Computed values

Formula, Space group, Case, Method, Result
tetragonal KAuO, "I4/mmm, tetragonal", -, r2SCAN+rVV10, calculated energy gap 1.73 eV
Rb2TiW3O12, R-3m, -, HSE, calculated energy gap 3.86 eV
rhombohedral NiSb15Si16Te48, "R3, rhombohedral", -, r2SCAN+rVV10, G-modulus 14 GPa; elastic modulus 35 GPa
rhombohedral SrGe(BO3)2, "R-3, rhombohedral", (10-14) surface, r²SCAN, ionisation energy 6.58 eV
hexagonal Ti3Co2In3, "P-62m, hexagonal", -, r²SCAN, density ρ 7.55 g/cm³; decomposition energy (negative if stable) 44 meV atom⁻¹; E_coh 4.12 eV/atom; density of states at the Fermi level 0.50 per eV per atom
tetragonal CoGa2, "P4/mmm, tetragonal", -, r²SCAN, average volume per atom 14.6 Å³ per atom
tetragonal V4Ni5, "I4/mmm, tetragonal", -, r²SCAN, density ρ 7.91 g/cm³; decomposition energy (negative if stable) 85 meV atom⁻¹; E_coh 4.79 eV/atom; density of states at the Fermi level 0.98 per eV per atom
monoclinic LaCuSe2, "P21/c, monoclinic", (11-1) surface, r²SCAN, ionisation energy 4.92 eV